Calculated properties

Formula & Space group & Case & Method & Result & experiment \\
\hline
alpha-lead(IV) oxide & Pbcn & - & DFT-HSE06 & computed E$_{gap}$ 0.20 eV & PbO2 (β, P42/mnm): optical gap = 1.7 eV \\
Mg$_{2}$Sc$_{3}$AlS$_{8}$ & R$\bar{3}$m & - & DFT-HSE06 & computed E$_{gap}$ 2.56 eV & - \\
HfGeI$_{6}$ & R3 & - & r2SCAN with the gap of HSE06, with independent particles & extinction coefficient k of the film at 193 nm 1.41; film n at 193 nm 1.76 & - \\
Ba$_{5}$C$_{24}$F$_{8}$ & P$\bar{3}$ & - & r2SCAN, from the optical spectrum & Drude plasma energy ħω_p 2.60 eV & - \\
CaGd$_{2}$BeAl$_{2}$Si$_{2}$O$_{12}$ & I4$_{1}$/acd & - & DFT-HSE06 & computed E$_{gap}$ 5.32 eV & - \\
MgHgAs4 & F222 & - & DFT-HSE06 & computed E$_{gap}$ 0.86 eV & - \\
Rb$_{2}$Li$_{2}$Mg$_{3}$H$_{4}$F$_{6}$ & I4/mmm & - & the Bethe-Salpeter equation (on r2SCAN's bands) & E$_{b}$^BSE (lowest singlet exciton) 1.189 eV; energy of the lowest singlet exciton relative to the lowest triplet 483.6 meV; oscillator strength of the first bright exciton along its strongest polarization direction 6.7 per nm³; total oscillator strength per unit volume of the lowest-energy bright exciton 4.50 per nm³; splitting between the lowest singlet and the first non-dark singlet 375 meV; splitting between the lowest singlet and the lowest bright exciton 375 meV & - \\
Au$_{2}$HgZn$_{2}$ & I4/mmm & - & r2SCAN+rVV10 & K$_{0}$ 94 GPa & - \\
ScV$_{2}$MoC$_{3}$H & R3m & - & DFT-r2SCAN & formation energy -0.51 eV atom⁻¹ & - \\
CaScAsSe & R3m & - & DFT-r2SCAN & volume 23.4 A^3/atom & - \\
Li$_{2}$Au$_{2}$SnSb & P$\bar{4}$m2 & wavelength: 633, thickness: 10 & DFT-PBEsol & CIELAB b* 45; C*$_{ab}$ 45; solar absorption efficiency of a flat surface 29 %; luminous transmittance in daylight (10 nm film) 63 %; hyperbolic bandwidth 0.00 eV; 633 nm reflectivity contrast between light polarizations 5 points & - \\
HfW$_{2}$N$_{4}$ & Pmc2$_{1}$ & (100) surface plane & DFT-r2SCAN & surface energy σ 2.36 J/m2 & - \\